First-principles data

crystal & symmetry & theory & heat of formation [eV/atom] \\
\hline
tetragonal Rh4Ni & No. 87 & PET-OMat-S (machine-learned potential) & 0.02 \\